Simulation summary

compound & case & method & remark & minimum Si–Co bond length [Å] & length of the longest silicon–cobalt bond [Å] & Si–Si bond length [Å] & length of the Si-S bond to the adsorbed species [Å] \\
\hline
bare CoSi2(111), ending in a Si-Co-Si trilayer & surface Si atom (bonded to 3 Co and Si, and to S of the adsorbate; 0.1 Å above the adsorbate-free surface's top heavy atom; one of 2 alike) beside reacted COS (split into CO (on Co) and S (on Co and Si)), coverage 0.91 per nm² & r2SCAN+rVV10 & other products may be lower & 2.26 & 2.32 & 2.60 & 2.34 \\